- Ca5MgPd6 (Immm): DFT (r2SCAN) volume-specific absorption cross-section σ_abs/V of a small sphere in H₂O (400–700 nm) 38 μm²/μm³, volume-specific absorption cross-section σ_abs/V of a small sphere in H₂O (700–1350 nm) 4.1 μm²/μm³
- Ba3Ca2Bi4 (C2/m, no. 12): r2SCAN+rVV10 reflectance at 450 nm 42 %, reflectance at 550 nm 43 %, reflectance at 633 nm 40 %, reflectance at 650 nm 39 %